First-principles data

1. tetragonal MgSc3Fe2 (space group P4/mmm, No. 123): r2SCAN+rVV10 theoretical VBM–CBM gap 0.00 eV
2. tetragonal PdNiGe (space group P4/nmm, No. 129), (110) in-plane biaxial strain of +1.5%, no out-of-plane cell relaxation: PBEsol N(E) within ~0.2 eV of EF 0.183 states/eV per atom, strain-induced change in total energy 7.892 meV per atom, mean in-plane normal stress in the tension-positive convention 6.056 GPa
3. LaNiSb (space group F-43m): LDA (remark: without LO-TO splitting) highest-frequency Γ mode without LO–TO splitting 170 1/cm
4. orthorhombic ordered InAs0.25Sb0.75 (space group Amm2, No. 38): PET-MAD-S 1.6 (machine-learned potential) (remark: metallic, and in good metals electrons carry most of the heat; the lattice part leaves out scattering by electrons, so may be too high) directionally averaged lattice thermal conductivity κL at room temperature 11.16 W/(m K), average κL at room temperature (isotopically pure) 11.20 W/(m K)